{"compound": "(010)-oriented Al1 Ga1 In2 P4 surface", "space_group": "Cm, #8", "system": "10.1 Å thick layer", "method": "PBE0@PBE", "ionization potential [eV]": 6.13}
{"compound": "(110)-oriented antifluorite Na2Se surface", "space_group": "Fm-3m, #225", "system": "19.3 Å thick layer", "method": "MS2", "ionization potential [eV]": 4.73}
{"compound": "(11-20)-oriented Ge2 Si1 Sn1 surface", "space_group": "R3m, #160", "system": "slab thickness 8.2 Å, H-passivated", "method": "PBEsol", "ionization potential [eV]": 4.52}
{"compound": "Al4 S2 Se1 Te1", "system": "neutral Te vacancy (V_{Te}) in a sheet, 32-atom simulation cell", "method": "LAK", "remark": "doubtful", "ionization potential [eV]": 5.58}
{"compound": "(010)-oriented Ga1 In3 P4 surface", "space_group": "Cm, #8", "system": "6.1 Å thick layer", "method": "r2SCAN+rVV10", "ionization potential [eV]": 5.48}
{"compound": "Si3Ge", "space_group": "Cc", "system": "(010) surface, 10.1 Å film, hydrogen-capped", "method": "PBE", "ionization potential [eV]": 4.22}
{"compound": "Sb2Te3", "space_group": "Pnma", "system": "sheet, 1 layer", "method": "PBE+D3(BJ)", "ionization potential [eV]": 4.79}
{"compound": "2H-WTe2", "space_group": "P63/mmc", "system": "sheet, 3 layers", "method": "PBE0@PBE", "ionization potential [eV]": 5.14}
{"compound": "As4 I3 P3", "space_group": "Cm, #8", "system": "2D form, 1 monolayer", "method": "HSEsol", "remark": "doubtful", "ionization potential [eV]": 5.71}
{"compound": "Sn2Pt2Se3S5", "system": "sheet", "method": "PBE", "remark": "doubtful", "ionization potential [eV]": 5.69}
{"compound": "S1 Sc4 Se3 Te2", "system": "2D form", "method": "r2SCAN", "ionization potential [eV]": 5.81}
{"compound": "Ga1 In1 Se2", "space_group": "R3m, #160", "system": "2D form, thickness of 3 layers", "method": "HSE06@PBE", "remark": "doubtful", "ionization potential [eV]": 5.95}